{"compound": "Rh3Sn", "space_group": "P63/mmc", "method": "DFT-r2SCAN", "calculated electronic band gap [eV]": 0.0}
{"compound": "B2S2O9", "space_group": "C2", "method": "DFT-HSE06", "calculated electronic band gap [eV]": 9.1}
{"compound": "Zr6Fe14Co8Zn", "space_group": "R3m", "method": "DFT-r2SCAN", "calculated electronic band gap [eV]": 0.0}
{"compound": "Li2CaGeO4", "space_group": "I-42m", "method": "DFT-HSE06", "calculated electronic band gap [eV]": 6.2}
{"compound": "KOsF6", "space_group": "R-3", "method": "r²SCAN+rVV10", "calculated electronic band gap [eV]": 2.2}
{"compound": "As2SeS2", "space_group": "Cm", "experimental value": "As2SeS2 (amorphous): optical gap = 2.1 eV", "method": "DFT-r2SCAN", "calculated electronic band gap [eV]": 2.0}
{"compound": "Ti5Sn2S12", "space_group": "C2/m", "method": "r²SCAN+rVV10", "calculated electronic band gap [eV]": 0.3}
{"compound": "H2TeO4", "space_group": "P21/c", "method": "DFT-HSE06", "calculated electronic band gap [eV]": 3.7}
{"compound": "AgPbBr3", "space_group": "R-3", "method": "r²SCAN+rVV10", "calculated electronic band gap [eV]": 2.6}
{"compound": "Li9MoTc7O32", "space_group": "Amm2", "method": "DFT-HSE06", "calculated electronic band gap [eV]": 3.9}
{"compound": "CsLiF2", "space_group": "Fd-3m", "method": "DFT-HSE06", "calculated electronic band gap [eV]": 7.8}
{"compound": "K2Cu2HfS4", "space_group": "C222", "method": "DFT-HSE06", "calculated electronic band gap [eV]": 3.2}
{"compound": "BiTeBr", "space_group": "P63mc", "experimental value": "BiTeBr (P3m1): band gap = 0.47 eV (295 K, indirect, absorption edge)", "method": "DFT-HSE06", "calculated electronic band gap [eV]": 1.7}
{"compound": "CaZrSe2", "space_group": "P63/mmc", "method": "DFT-HSE06", "calculated electronic band gap [eV]": 0.3}
{"compound": "anti-K2NiF4-type Ca4Bi2O", "method": "DFT-HSE06", "calculated electronic band gap [eV]": 1.4}
{"compound": "Mn2SeS", "space_group": "P-6m2", "method": "DFT-HSE06", "calculated electronic band gap [eV]": 2.0}